Simulation summary

* Cs4ClF3 (space group Pm-3m): WC (remark: doubtful: it includes the strain energy of another functional's geometry) energy of mixing from CsF and CsCl in the Fm-3m structure 83.83 meV/atom